First-principles data

r2SCAN meta-GGA run on TaRu2Ge (Fm-3m) finished: mean atomic volume = 14.6 Å³/atom